trigonal MgSiP2 in P3m1, #156 by PET-OMat-S (machine-learned potential) (remark: without LO-TO splitting) → top optical phonon 507 cm-1
orthorhombic PbCsClI2 in Pmmm, #47 by PET-OMAD-S (machine-learned potential) (remark: without LO-TO splitting) → top optical phonon 119 cm-1
Fe2Co3Pt3 in P4mm by EAM (force field) (remark: without LO-TO splitting) → top optical phonon 284 cm-1
half-Heusler BiPtY, uniaxial [001] strain of +0.8% by MACE-MPA-0+D3(BJ) (machine-learned potential) (remark: without LO-TO splitting) → top optical phonon 157 cm-1
TiAl3-type TaPd3 by MACE-MPA-0 (machine-learned potential) (remark: without LO-TO splitting) → top optical phonon 190 cm-1
TiSn3O8 in Immm by PBE (remark: without LO-TO splitting) → top optical phonon 717 cm-1
rhombohedral TiRuBi2O6 in R-3, #148 by MACE-MPA-0 (machine-learned potential) (remark: without LO-TO splitting) → top optical phonon 551 cm-1
CoTiAl in I4mm by PBEsol (remark: without LO-TO splitting) → top optical phonon 356 cm-1
orthorhombic GeSi2N4 in Imma, #74, biaxially strained by -0.8% in the (001) plane by PBE (remark: without LO-TO splitting) → top optical phonon 895 cm-1
hexagonal AlGaSc2O6 in P-6m2, #187 by PBEsol (remark: without LO-TO splitting) → top optical phonon 740 cm-1
cubic PbTlI3 in Pm-3m, #221, at p = 2 GPa by rVV10 (remark: without LO-TO splitting) → top optical phonon 129 cm-1
trigonal NiCoMo in P3m1, #156 by PET-OMat-S (machine-learned potential) (remark: without LO-TO splitting) → top optical phonon 250 cm-1